Bi2Sn3S8 (C2/m) | r2SCAN shifted to the HSE06 gap+SOC | refractive index along c* at a wavelength of 589 nm 2.55 | refractive index at 589 nm for light polarized along b 3.32 | refractive index for 589 nm light polarised parallel to the a-axis 3.37
triclinic C17H14Cl2N2O2 (#2) | r2SCAN+rVV10 shifted to the HSE06 gap | index of refraction at 589 nm along a principal axis tilted 19° from a 1.62 | principal refractive index at 589 nm (18° from b) 2.23 | refractive index at 32° from [001] at a wavelength of 589 nm 3.19